Calculated properties

Q: What does DFT (r2SCAN) give for F₆KNaTi [#149]?
A: The a-axis lattice constant is 5.631 Å and the c-axis length is 5.373 Å.

Task: estimate the DFT (r2SCAN) result for CNb₂Ti(101̄0) surface [#194] (10.6 Å film).
Answer: nearest-neighbor distance averaged over all atoms 2.306 Å, height difference between the highest and lowest nuclei in the film 9.309 Å and minimum distance between any two atoms 2.111 Å

Task: estimate the SevenNet-0 (machine-learned potential) result for Co₂HfSi₂V [#31].
Answer: bulk elastic modulus 198 GPa

Q: What does mBEEF give for GaIn₂P₂Sb(010) surface [#44] (18.8 Å film)?
A: The ionisation energy is 4.97 eV.

Q: What does hybrid DFT (HSE06) give for NiO₄Zn₃ [#65] (remark: not the ground state)?
A: The net magnetic moment μ is 0.25 Bohr magnetons per atom.

Task: estimate the DFT (LDA) result for CoS₄Ti₂(001) surface [#12] (5.1 Å film).
Answer: D(E) averaged from about 0.2 eV below to about 0.2 eV above E_F 0.516 states/eV per atom

Q: What does PET-OMat-S (machine-learned potential) give for ZnVO3 [Cmcm]?
A: The modulus of rigidity (Hill average) is 27.48 GPa, the Young's modulus (Voigt–Reuss–Hill average) is 76.48 GPa, the VRH Poisson's ratio is 0.392, the longitudinal wave velocity of the polycrystalline aggregate is 6.428 km/s, the v_t (polycrystal) is 2.714 km/s and the Debye characteristic temperature from elastic data is 373.6 K.

Task: estimate the DFT (LDA) result for CuO₆OsSr₂(100) surface [#87] (5.3 Å film) (remark: doubtful).
Answer: vacuum work function 4.20 eV

Q: What does r²SCAN+D3(BJ) give for IrNbSr [#129]?
A: The ΔH_f is -0.35 eV atom⁻¹.

Task: estimate the hybrid DFT (HSE06) result for the point defect Mg_{Sc} (site 3 of 3) in Al₃InN₇Sc₃ [#8] (1 in 9) (remark: doubtful: it includes the strain energy of another functional's geometry).
Answer: energy of substitution 3.90 eV

Task: estimate the DFT (LDA) result for the (100) surface of UMn4P2 [P42/mnm] (10.4 Å film) (remark: doubtful: the cells may be in different spin or electronic states, so their differences needn't come from the stated change).
Answer: vacuum work function 4.82 eV

Q: What does DFT (r2SCAN) give for Hf₂MoPtSi₂(110) surface [#31] (9.7 Å film)?
A: The γ_surf is 2.33 J m-2.